Calculated properties

Within r²SCAN, an In atom (bonded to 6 O; 3.39 Å from the defect) at interstitial H (charge -1; as H on metal; nearest metals Ga at 1.7 Å, Ga at 1.8 Å, Ga at 2.5 Å, In at 2.8 Å and Ga at 3.2 Å) in amorphous InGaZnO4 generated with a cooling rate of 270 K/ps (remark: not checked against measurements; a learned potential made the glass; usually not the lowest form at this charge; includes a lasting rearrangement of the glass; without the cell's charged background, about 0.2 eV higher per unit of positive charge; with the core hole its sign may differ) is found to have an initial-state In 1s core-level binding energy shift relative to the In average in the defect-free film of -0.07 eV and an initial-state In 1s core-level shift (CLS) from the same atom's binding energy in the pristine structure of -0.14 eV.